Relaxed structures from a DFT study of N on O's site near the interface of monoclinic HfO2(001) on amorphous SiO2

They can include metastable forms and reference structures, such as a clean host or a free molecule. Learned potentials proposed many of the starting structures, and made any amorphous part.

A periodic cell (Hf100NO355Si78, net moment 1 μB), relaxed in HSE06:
534
Lattice="11.5873 11.5557 0 -11.3424 11.5557 0 0 0 26.6217" pbc="T T T"
O -0.968 1.806 0.089
O 0.538 4.063 0.054
O 2.875 8.639 0.089
O -3.523 8.834 0.105
O 7.936 8.825 0.103
O -8.032 11.34 0.087
O 3.454 11.325 0.092
O -0.839 13.387 0.11
O 0.657 15.639 0.055
O 2.998 20.209 0.091
O 1.176 6.732 0.212
O 1.304 18.299 0.215
O -5.163 15.724 0.314
O 6.283 15.711 0.313
O -1.821 5.293 0.523
O 0.59 9.305 0.518
N -8.552 13.859 0.521
O 2.907 13.855 0.515
O -1.697 16.856 0.523
O 0.708 20.87 0.513
O -3.87 11.784 0.641
O 7.571 11.814 0.614
Hf -5.765 11.417 0.673
Hf 5.682 11.403 0.681
O -6.015 7.023 0.759
O 5.449 7.032 0.751
Hf 3.545 6.783 0.952
Hf -1.468 9.018 0.975
Hf 3.664 18.344 0.95
Hf -1.347 20.572 0.97
Hf 0.737 2.244 1.24
Hf 0.912 13.791 1.225
Hf -3.705 4.49 1.254
Hf -3.567 16.046 1.261
Hf -2.208 12.346 1.415
Hf 9.235 12.341 1.403
Hf -6.595 14.756 1.384
Hf 4.85 14.753 1.393
Hf 0.127 5.592 1.594
Hf -9.064 10.106 1.555
Hf 2.405 10.098 1.553
Hf 0.253 17.146 1.586
Hf -4.648 7.998 1.677
Hf 6.82 7.992 1.677
O 3.635 4.912 1.774
O -10.153 11.884 1.774
O 1.32 11.872 1.781
O -3.025 14.236 1.818
O 8.436 14.242 1.813
O 3.74 16.464 1.761
O -5.618 9.733 1.888
O 5.859 9.735 1.894
O -0.836 7.355 2.009
O -0.714 18.912 2.005
O -1.331 10.69 2.403
O 10.125 10.694 2.394
O -5.865 13.009 2.361
O 5.592 13.009 2.364
O -3.721 6.172 2.464
O 1.032 15.336 2.545
O -3.593 17.734 2.464
O 0.891 3.782 2.558
O -8.185 8.363 2.567
O 3.284 8.359 2.568
O -2.85 8.672 2.72
O 8.616 8.673 2.719
O -0.514 13.303 2.743
O -0.666 1.743 2.757
O 1.678 6.27 2.823
O -7.613 10.97 2.781
O 3.858 10.965 2.782
O -5.013 15.583 2.839
O 6.429 15.577 2.829
O 1.8 17.83 2.824
O -1.147 5.121 3.233
O -7.778 14.418 3.24
O 3.666 14.412 3.227
O -1.019 16.674 3.226
O 1.252 9.74 3.273
O -3.187 12.118 3.294
O 8.257 12.111 3.279
O 1.368 21.3 3.269
O -5.579 7.585 3.492
O 5.885 7.581 3.49
Hf 2.628 4.618 3.697
Hf -1.974 6.973 3.713
Hf -6.629 9.354 3.744
Hf 4.837 9.351 3.747
Hf -11.13 11.562 3.658
Hf 0.341 11.558 3.658
Hf -4.191 13.848 3.694
Hf 7.268 13.848 3.69
Hf 2.744 16.178 3.696
Hf -1.848 18.529 3.71
Hf -7.37 12.614 4.032
Hf 4.094 12.612 4.031
Hf 1.771 7.933 4.134
Hf -2.798 10.303 4.102
Hf 8.664 10.303 4.099
Hf 1.891 19.492 4.131
Hf -0.61 3.359 4.169
Hf -5.149 5.694 4.178
Hf -0.482 14.912 4.159
Hf -5.023 17.249 4.18
O 2.061 12.348 4.412
O -9.407 12.353 4.409
O -2.612 3.04 4.514
O 4.324 5.391 4.488
O -4.81 10.035 4.458
O 6.656 10.028 4.464
O -2.483 14.597 4.513
O 4.444 16.948 4.482
O -0.238 7.561 4.567
O -0.115 19.118 4.566
O -0.918 10.558 5.049
O 10.543 10.561 5.045
O -5.479 12.875 5.037
O 5.985 12.876 5.036
O 1.308 3.642 5.108
O -3.249 5.936 5.12
O 1.431 15.197 5.102
O -3.124 17.492 5.119
O -7.822 8.255 5.158
O 3.645 8.254 5.16
O -0.309 1.472 5.343
O -7.086 10.725 5.347
O 4.38 10.725 5.349
O -0.185 13.026 5.339
O 2.07 6.08 5.416
O -2.51 8.387 5.374
O -4.734 15.336 5.394
O 6.726 15.339 5.389
O 2.191 17.637 5.415
O -2.386 19.945 5.373
O 1.365 8.973 5.92
O -3.183 11.299 5.928
O 8.281 11.305 5.923
O -7.744 13.6 5.906
O 3.72 13.605 5.901
O 1.486 20.532 5.917
O -0.968 4.388 5.962
O -0.842 15.944 5.957
O -5.508 6.597 6.051
O 5.959 6.598 6.054
Hf 1.597 1.742 6.287
Hf -0.609 8.623 6.343
Hf -5.182 10.964 6.295
Hf 6.284 10.964 6.296
Hf 1.719 13.297 6.285
Hf -2.858 15.614 6.35
Hf -0.488 20.178 6.343
Hf -2.986 4.059 6.35
Hf 3.932 6.36 6.378
Hf 4.052 17.917 6.376
Hf -8.357 9.658 6.744
Hf 3.109 9.658 6.746
Hf -1.437 11.977 6.713
Hf 10.027 11.978 6.713
Hf -6.023 14.31 6.72
Hf 5.44 14.311 6.719
Hf 0.777 5.068 6.791
Hf -3.764 7.351 6.793
Hf 0.898 16.624 6.79
Hf -3.64 18.908 6.794
O -9.328 11.447 7.041
O 2.139 11.448 7.042
O 4.368 4.536 7.145
O -4.749 9.126 7.103
O 6.72 9.128 7.106
O -2.37 13.794 7.135
O 9.093 13.795 7.136
O 4.489 16.092 7.143
O -0.148 6.858 7.238
O -0.025 18.415 7.237
O -0.585 10.28 7.645
O -0.465 21.837 7.643
O 1.652 3.356 7.716
O -5.134 12.607 7.659
O 6.33 12.608 7.659
O 1.774 14.912 7.713
O -2.894 5.657 7.772
O -7.464 7.961 7.766
O 4.002 7.961 7.768
O -2.77 17.214 7.771
O -6.679 10.521 7.931
O 4.787 10.52 7.932
O 0.228 12.846 7.949
O 0.105 1.291 7.951
O 2.451 5.917 8.041
O -2.109 8.193 8.034
O -4.318 15.181 7.997
O 7.144 15.182 7.995
O 2.573 17.473 8.04
O -1.986 19.749 8.034
O 2.01 9.303 8.508
O -2.514 11.639 8.52
O 8.948 11.638 8.518
O -7.059 13.989 8.541
O 4.402 13.989 8.538
O 2.131 20.858 8.506
O -0.308 4.709 8.62
O -0.186 16.264 8.618
O -4.798 7.036 8.68
O 6.668 7.036 8.681
Hf -5.797 8.808 8.94
Hf 5.67 8.808 8.941
Hf -10.375 11.114 8.874
Hf 1.09 11.114 8.875
Hf -3.43 13.428 8.903
Hf 8.034 13.429 8.903
Hf 3.325 4.208 8.976
Hf 3.446 15.764 8.973
Hf -1.231 6.513 9.068
Hf -1.11 18.068 9.069
Hf -6.639 12.153 9.286
Hf 4.826 12.154 9.286
Hf 0.16 2.894 9.376
Hf -4.364 5.208 9.438
Hf -2.086 9.832 9.359
Hf 9.378 9.833 9.359
Hf 0.282 14.45 9.374
Hf -4.241 16.763 9.438
Hf 2.492 7.556 9.455
Hf 2.613 19.111 9.454
O -4.073 9.537 9.729
O 7.393 9.537 9.732
O -8.635 11.815 9.665
O 2.83 11.814 9.666
O -1.827 2.438 9.87
O 0.53 7.103 9.924
O -1.704 13.994 9.87
O -6.246 16.45 9.864
O 5.218 16.449 9.862
O 0.652 18.657 9.924
O -0.208 10.135 10.201
O -0.086 21.691 10.2
O 2.022 3.181 10.307
O -4.755 12.399 10.254
O 6.71 12.4 10.254
O 2.143 14.737 10.305
O -2.502 5.378 10.398
O -7.039 7.738 10.389
O 4.427 7.739 10.391
O -2.379 16.931 10.395
O 0.467 0.993 10.549
O -6.326 10.229 10.512
O 5.14 10.23 10.514
O 0.589 12.548 10.548
O -4.004 14.847 10.533
O 7.461 14.848 10.532
O 2.835 5.602 10.637
O 2.957 17.157 10.636
O -1.769 7.913 10.73
O -1.647 19.468 10.732
O 2.112 8.833 11.107
O -2.494 10.95 11.138
O 8.971 10.951 11.138
O -7.024 13.177 11.068
O 4.441 13.179 11.067
O 2.234 20.387 11.107
O -0.211 3.869 11.254
O -0.089 15.425 11.253
O -4.749 6.119 11.515
Hf -9.021 12.765 11.527
Hf 2.444 12.766 11.526
O -4.626 17.675 11.518
Hf -2.247 3.624 11.587
Hf 4.711 5.924 11.628
Hf -4.402 10.456 11.603
Hf 7.063 10.457 11.605
Hf -2.125 15.18 11.586
Hf 4.832 17.479 11.627
Hf 0.117 8.247 11.711
Hf 0.238 19.802 11.712
Hf -0.708 11.531 11.831
Hf 10.757 11.532 11.832
Hf -5.213 13.754 11.795
Hf 6.252 13.756 11.794
Hf -7.611 9.464 11.898
Hf 3.854 9.466 11.898
Hf 1.555 4.592 12.032
Hf 1.676 16.147 12.031
O -8.444 11.137 12.341
O 3.021 11.139 12.342
Hf -3.053 7.029 12.385
O -3.941 8.756 12.374
O 7.524 8.759 12.379
Hf -2.932 18.586 12.39
O -6.332 15.413 12.49
O 5.133 15.414 12.491
O 1.464 6.87 12.573
O 1.585 18.424 12.573
O -0.447 9.834 12.708
O -0.326 21.39 12.707
O 2.542 2.89 12.847
O -1.707 13.203 12.796
O 9.757 13.204 12.797
O 2.664 14.446 12.846
O -4.139 12.226 12.878
O 7.326 12.227 12.878
O -7.46 7.704 12.996
O 4.006 7.706 12.997
O -3.728 14.624 13.04
O 7.737 14.625 13.04
O -2.115 4.941 13.086
O -6.009 10.507 13.085
O 5.454 10.509 13.087
O -1.996 16.499 13.084
O -0.98 7.066 13.176
O -10.653 12.204 13.154
O 0.812 12.205 13.154
O -0.858 18.623 13.179
O 3.288 5.388 13.272
O 3.409 16.942 13.271
Si -7.346 14.664 13.543
Si 4.119 14.665 13.542
Si 2.718 6.88 13.589
O -6.563 13.157 13.598
O 4.902 13.158 13.598
Si -3.095 13.258 13.644
Si 8.37 13.259 13.645
Si 2.839 18.433 13.589
O 0.472 4.776 13.652
O 0.592 16.33 13.651
Si -0.879 5.577 13.937
Si -0.758 17.132 13.936
Si -6.311 11.609 14.233
Si 5.153 11.611 14.234
O 1.602 9.82 14.269
O 1.722 21.372 14.269
O -3.391 6.922 14.363
O -3.271 18.48 14.369
Si -10.643 11.275 14.466
Si 0.821 11.277 14.466
O 2.306 7.404 15.065
O -0.683 11.01 15.059
O 10.782 11.01 15.059
O -7.546 11.058 15.071
O 3.919 11.063 15.076
O -7.447 15.071 15.057
O 4.015 15.07 15.057
O 2.426 18.957 15.065
O -3.146 13.234 15.266
O 8.319 13.236 15.267
O -5.209 11.806 15.383
O 6.257 11.808 15.383
O -1.057 5.37 15.535
Si 1.616 8.796 15.537
O -0.938 16.922 15.534
Si 1.738 20.35 15.538
O -2.498 9.094 15.565
O 8.968 9.095 15.567
O -9.837 11.953 15.719
O 1.626 11.957 15.719
Si -3.237 7.648 15.774
Si -3.113 19.206 15.78
O 0.073 8.641 15.96
Si -1.111 9.763 16.013
O 0.195 20.198 15.966
Si -0.988 21.32 16.015
Si -4.453 12.941 16.232
Si 7.011 12.943 16.232
Si -8.568 11.122 16.301
Si 2.894 11.126 16.304
O -4.695 7.845 16.419
O 6.775 7.848 16.432
O -5.343 14.294 16.437
O 6.121 14.296 16.435
Si -6.736 15.137 16.491
Si 4.728 15.138 16.49
O -9.004 9.593 16.677
O 2.458 9.596 16.678
O 4.775 5.156 16.784
O 4.896 16.713 16.781
O -2.439 6.87 16.981
O -2.31 18.428 16.984
Si -1.211 5.831 17.073
Si -1.085 17.384 17.072
O -1.228 10.314 17.509
O 10.235 10.319 17.509
O -7.811 14.52 17.514
O 3.655 14.522 17.515
O 0.149 6.551 17.57
O -7.935 11.876 17.566
O 3.523 11.879 17.572
O 0.279 18.099 17.564
O -6.888 7.707 17.659
O 4.573 7.709 17.654
O -4.135 12.33 17.692
O 7.327 12.334 17.693
Si -5.378 8.311 17.787
Si 6.081 8.317 17.793
Si 4.197 6.151 17.928
O -5.135 9.895 17.87
O 6.319 9.902 17.875
Si 4.324 17.705 17.931
O 2.618 5.995 18.117
O 2.746 17.55 18.126
O -1.444 4.664 18.216
O -1.321 16.217 18.214
Si -8.266 13.245 18.373
Si 3.197 13.249 18.376
O 1.504 1.709 18.699
Si -4.427 11.081 18.71
Si 7.033 11.086 18.713
O 1.624 13.275 18.704
Si 1.2 6.362 18.772
Si 1.323 17.914 18.772
Si -1.397 10.585 19.075
Si 10.064 10.586 19.076
O -4.809 7.691 19.186
O 6.638 7.704 19.2
O 4.964 5.67 19.264
O 5.097 17.218 19.261
O -2.993 10.695 19.373
O 8.468 10.696 19.373
O -0.596 11.93 19.443
O 10.866 11.93 19.447
O 1.327 7.712 19.628
O 1.442 19.265 19.628
Si -0.75 4.372 19.685
O 0.656 5.174 19.721
O -7.364 13.281 19.694
O 4.098 13.286 19.697
Si -0.63 15.928 19.685
O 0.779 16.725 19.72
Si 0.389 1.464 19.852
O -0.713 9.387 19.928
O -5.513 11.384 19.862
O 5.952 11.394 19.869
Si 0.509 13.023 19.855
O -0.597 20.941 19.927
O -0.44 2.829 19.999
O -0.325 14.385 20.005
Si -5.323 6.432 20.056
Si 6.13 6.437 20.063
O -4.086 5.448 20.32
O -3.971 17.014 20.317
Si 0.731 8.914 20.498
O -9.646 10.116 20.45
O 1.825 10.118 20.456
Si 0.847 20.468 20.497
Si -6.519 12.335 20.682
Si 4.944 12.344 20.688
O -1.672 4.859 20.924
O -1.553 16.424 20.918
O -10.152 12.547 21.2
O 1.309 12.548 21.203
Si -3.137 5.01 21.55
O -5.997 6.826 21.484
O 5.454 6.817 21.496
O -7.659 11.533 21.545
O -5.503 13.26 21.513
O 5.956 13.274 21.519
Si -3.02 16.57 21.543
Si -9.262 11.227 21.579
Si 2.202 11.231 21.586
O 3.805 11.543 21.554
O -6.117 15.742 21.973
O 5.351 15.755 21.992
O 0.673 20.029 22.05
O 0.557 8.472 22.05
O -3.592 15.146 22.129
O 7.873 15.149 22.147
Si -5.09 14.552 22.363
Si 6.372 14.559 22.377
Si 5.032 5.682 22.569
Si 5.16 17.26 22.568
O -3.167 6.19 22.682
O -3.055 17.743 22.682
O -9.74 10.597 23.015
O 1.721 10.599 23.021
O 3.544 5.788 23.121
O 3.669 17.385 23.109
Si 0.75 9.326 23.408
Si 0.87 20.886 23.405
O -5.457 5.841 23.854
O -0.686 9.809 23.943
O -5.272 14.04 23.894
O 6.185 14.033 23.906
O -5.338 17.36 23.854
O -0.565 21.376 23.939
Si -4.063 6.608 23.984
Si -3.954 18.148 23.986
O -4.34 8.17 24.249
O 7.087 8.149 24.256
O -1.202 12.25 24.336
O 10.198 12.253 24.319
O -0.259 2.976 24.419
O 1.714 4.626 24.367
O -0.104 14.534 24.423
O 1.836 16.222 24.361
O -3.178 10.41 24.497
O 8.268 10.377 24.48
Si 3.219 5.136 24.575
O 1.332 8.403 24.599
O -7.77 12.944 24.553
O 3.657 12.99 24.591
Si 3.342 16.729 24.562
O 1.453 19.967 24.598
O -0.737 5.497 24.766
Si -1.651 10.759 24.8
Si 9.788 10.752 24.788
O -0.622 17.052 24.758
Si -6.511 13.955 24.905
Si 4.933 13.988 24.904
O 4.268 15.447 24.934
O -7.211 15.403 24.971
Si 0.329 4.336 25.066
Si 0.46 15.907 25.067
Si -0.393 1.586 25.18
Si -0.243 13.162 25.212
O -3.305 6.026 25.295
Si -4.185 9.412 25.293
Si 7.262 9.394 25.293
O -3.185 17.579 25.295
O -10.232 12.564 25.554
O 3.438 6.186 25.721
O -5.514 10.199 25.714
O 5.94 10.188 25.721
O 1.259 12.629 25.677
O 3.565 17.773 25.712
Si -1.77 6.209 25.776
Si -1.65 17.766 25.771
Si -8.615 12.613 25.898
O -1.315 7.714 26.013
Si 2.893 12.652 25.983
O -1.194 19.272 26.007
Si 1.376 8.212 26.196
Si 1.5 19.778 26.195
O 9.958 10.749 26.405
O -1.482 10.755 26.416
O -6.059 13.367 26.358
O 5.332 13.386 26.374
